Formula	Case	Theory	min. d(W–Ir), adsorbate W to surface Ir [angstrom]
WCl5 adsorbed on bare Ir(111)	coverage 0.98 per nm², intact	vdW-DF2	2.51